Within PBEsol+D3, La2MgBaO5 in Immm, #71 is found to have an electron effective mass m* of 0.82 m0.